Crystal  Symmetry  System  Functional  Remark  Surface energy [J/m²]
monoclinic RhIr2La4  C2/m  (110) facet, 12.2 Å thick film  hybrid DFT (HSE06)  doubtful: it includes the strain energy of another functional's geometry  1.0
hexagonal YH2Cl  P6/mmm  (11-20) facet, 15.2 Å thick film  SCAN  doubtful: it includes the strain energy of another functional's geometry  0.6
Co2Ni3Al2  C2/m  (100) surface, 11.2 Å film  MEAM (force field)  -  2.1
orthorhombic FeLaSi2  Cmcm  (100) facet, 6.2 Å thick film  MACE-MPA-0 (machine-learned potential)  -  1.4
AgTeI  C2/m  (010) surface, 10.5 Å film  DFT (PBEsol)  -  0.4
SrMgZn2Ge2  P-3m1  (11-20) surface, 10.7 Å film  DFT (r2SCAN)  -  0.7
trigonal AlYSi2  P-3m1  (10-11) facet, 6.7 Å thick film  DFT (r2SCAN)  -  1.5
trigonal Ag2Pt  P-3m1  (10-11) facet, 6.9 Å thick film  HISS  doubtful: it includes the strain energy of another functional's geometry  1.4
orthorhombic Cu2Co5  Immm  (100) facet, 6.2 Å thick film  EAM (force field)  -  2.1
trigonal AlGeP  P3m1  (11-20) facet, 5.9 Å thick film  DFT-LDA  doubtful: it includes the strain energy of another functional's geometry  1.2
orthorhombic BiF2Cl  Cmcm  (001) facet, 7.2 Å thick film  hybrid DFT (HSE06)  -  0.2
Ru5Co2  R-3m  (11-20) surface, 4.0 Å film  PET-OMat-S (machine-learned potential)  -  2.6
tetragonal HfMgSb  P4/nmm  (001) facet, 7.3 Å thick film  PET-MAD-S 1.6 (machine-learned potential)  -  0.7
V5Se2S2  C2/m  (001) surface, 6.4 Å film  PET-OMat-S (machine-learned potential)  -  0.5
orthorhombic Sc3Se2S  Immm  (100) facet, 3.7 Å thick film  DFT (r2SCAN)  -  0.9
Fe2Pt3Ni  P4/mmm  (110) surface, 3.8 Å film  PET-OMat-S (machine-learned potential)  -  2.1
rhombohedral Ga3Pt3Sc  R-3  (10-11) facet, 11.0 Å thick film  hybrid DFT (HSE06)  doubtful: it includes the strain energy of another functional's geometry  1.4
monoclinic AuAsTe4  C2/m  (010) facet, 6.3 Å thick film  r2SCAN+SOC  doubtful: it includes the strain energy of another functional's geometry  0.2
orthorhombic AlMnGe  Pnma  (100) facet, 12.4 Å thick film  DFT (r2SCAN)  -  1.5
Mg4CuZn  I422  (100) surface, 13.1 Å film  DFT (r2SCAN)  -  1.0
orthorhombic Zn2Cd3S2Te3  Imm2  (100) facet, 8.6 Å thick film  HISS  doubtful: it includes the strain energy of another functional's geometry  0.3
tetragonal KCsS  P4/nmm  (100) facet, 15.1 Å thick film  r2SCAN+D3(BJ)  -  0.4
orthorhombic Mo4WNb  Cmm2  (100) facet, 4.7 Å thick film  r2SCAN+SOC  doubtful: it includes the strain energy of another functional's geometry  3.5
C54 TiSi2  -  (110) facet, 8.2 Å thick film  DFT (PBEsol)  -  2.5